[r2SCAN+rVV10] potassium hexachloroniobate(V) (#216): density = 2.46 g/cm³, energy above competing phases = 23 meV/atom, cohesive energy = 3.72 eV/atom
[DFT (PBE)] TmRhSn (#189): density = 10.46 g/cm³, energy above competing phases = -125 meV/atom, states at Fermi level = 0.62 per eV per atom
[DFT (r2SCAN)] Li4Si3O8 (#82): energy of formation = -2.73 eV per atom
[hybrid DFT (HSE06)] Hf5Sn2Te3Se9 (#8): calculated band gap = 0.96 eV
[DFT (PBE)] URh2Si2 (#139): density = 10.19 g/cm³, energy above competing phases = -65 meV/atom, cohesive energy = 6.19 eV/atom, states at Fermi level = 1.01 per eV per atom
[DFT (r2SCAN)] SrRhSi (#198): density = 5.36 g/cm³, cohesive energy = 4.74 eV/atom, states at Fermi level = 0.80 per eV per atom
[r2SCAN+U+rVV10] MnMo2O4 (#141): net moment = 0.00 μB per atom
[DFT (PBE)] Rb2Li4Ba3H11 (I4/mmm): energy of formation = -0.42 eV per atom
[DFT (r2SCAN)] K2YGaTe4 (#82): density = 3.78 g/cm³, energy above competing phases = 180 meV/atom, cohesive energy = 3.30 eV/atom
[DFT (PBE)] RbCr2BrCl4 (#123): largest atomic moment = 2.91 μB, magnetisation = 0.00 T, lead of parallel spins over the best other order = -333.2 meV per magnetic atom
[r2SCAN+rVV10] kesterite-type Cu2ZnGeTe4: net moment = 0.00 μB per atom
[r2SCAN+U fit to orders, mean field] CoVO3 (Cmcm), transition: Curie: mean-field Curie temperature by the fit to orders = 94 K
[r2SCAN+U] Pb2TiTcO6 (#30): density = 8.67 g/cm³, energy above competing phases = 6 meV/atom
[DFT (r2SCAN)] ScIn3 (#139): energy of formation = -0.38 eV per atom
[r2SCAN+rVV10] CsKSn2O3 (#155): density = 4.60 g/cm³, cohesive energy = 4.07 eV/atom
[hybrid DFT (HSE06)] Na3Mg2PCl4 (#166): calculated least direct gap = 3.60 eV
[DFT (PBE)] ErIr4B4 (P42/n) (remark: 4f moments left out): net moment = 0.00 μB per atom
[DFT (r2SCAN)] CsCuC2 (P42/mmc): electronic permittivity by r2SCAN = 3.53
[hybrid DFT (HSE06)] CsBiGeS4 (#4): calculated least direct gap = 2.73 eV
[DFT (r2SCAN)] O3-type sodium chromium disulfide: energy of formation = -1.27 eV per atom
[r2SCAN+U] MnTaO3F3 (#146): energy of formation = -2.78 eV per atom
[r2SCAN+U] Ni2ScRuO6 (#146): density = 5.70 g/cm³, energy above competing phases = -8 meV/atom
[PBEsol+U+V (each end's U and V by linear response)] LiMnF4 (P21/c), element: Li: mean voltage for removing all the Li, by PBEsol+U+V = 6.21 V
[r2SCAN+rVV10] Cs2PdF4 (#136): bulk modulus = 20 GPa